* zirconium silicide (Zr5Si3) in I4/mcm, tetragonal: PBE electronic density of states near the Fermi level (within about 0.4 eV) 0.940 states/eV per atom
* titanium cobalt germanide (Ti4Co7Ge6) in Im-3m, cubic, at 1.5 GPa: PBE electronic density of states near the Fermi level (within about 0.4 eV) 0.660 states/eV per atom